compound	symmetry	system	method	remark	computed bandgap energy [eV]	measured
HfO8Ti2W	-	(100) film, approximately 10 Å in thickness, {100}-oriented in the parent tetragonal frame, sulfur in place of the outermost oxygen	HSE06	doubtful	0.53	-
Pb3S5Zn2	C2/m	(010) surface, 4.1 Å thick	HSE06	-	2.54	-
La2Pt3PdSn2	P3m1	(11-20) surface, 4.6 Å film	r2SCAN	-	0.00	-
CdCo2La4Zn2	P2/m	-	PBEsol+DMFT	-	0.00	-
K2TlFeO4	I-4	-	evGW0@r2SCAN	not the ground state	1.70	-
CNNb2Ta2	P3m1	-	HISS	-	0.00	-
Fe5RuSi3Ti3	Imm2	-	HSE06	-	1.69	-
Pb2TeO5	C2/m	-	GW (G₀W₀@PBE)	-	3.38	-
CaPt2ScTi	I-4m2	(100) surface, 10.9 Å thick	HSE06	-	0.00	-
AgCuLa2	P4/mmm	-	HISS	-	0.00	-
Hg4S3Se	Pmn21	-	AM05	-	0.00	-
AuCuLi8	I41/a	-	HSEsol+SOC	-	0.00	-
CoFe2Pt	I-4m2	-	HISS	-	0.00	-
CsKNa2Mg4Bi4	I4mm	-	B1WC	-	0.86	-
HfO	P-62m	-	SOGGA11	-	0.00	-
Ge2MgO6Sn	C2/c	(001) surface, 8.0 Å thick	HSE06	-	3.67	-
Fr4LiNa3Te4	I-42m	-	HSE06	-	2.46	-
BiCa2Pd2	C2/c	(100) surface, 9.7 Å thick	HSE06	-	0.46	-
Cs2K2Sb2Zn	R-3m	-	HSE06	-	1.44	-
strontium zirconium selenide	Pnma	(010) surface, 3.9 Å thick	HISS	-	2.84	-
CHf3N4Zr2	I4/mmm	(110) surface, 9.1 Å thick	HSE06	-	0.00	-
ordered TaW0.2Mo0.8	P4/mmm	(110) surface, 9.0 Å thick	HSE06	-	0.00	-
LiCl	P42/mnm	-	HSE06	-	7.27	LiCl (NaCl structure, Fm-3m): band gap = 9.4 eV
C2Ge2Nb3Ti	P3m1	(11-20) surface, 7.9 Å thick	PBEsol	-	0.00	-
BiGeSc2Te2Y2	P2/m	-	r2SCAN+SOC	-	0.00	-
ordered Hf0.5Ti0.5N	R-3m	(11-20) surface, 9.3 Å thick	r2SCAN+SOC	-	0.00	-
C16 Al2Cu	-	-	r2SCAN	-	0.00	band gap = 0 eV (Al2Cu type, a metal, no gap)
AlAuLa	Imm2	(100) surface, 6.9 Å thick	HSE12s	-	0.00	-
Ca2Cu3Zn	P63/mmc	-	HSE06	-	0.00	-
Ge4Ni2Pt	R-3m	(10-11) surface, 9.8 Å thick	PBEsol	-	0.00	-
VPdTe4	Cm	sheet, 1 layer	HSE03	-	0.00	-
In3NiPd	P-3m1	(11-20) surface, 4.4 Å thick	HSE12s	-	0.00	-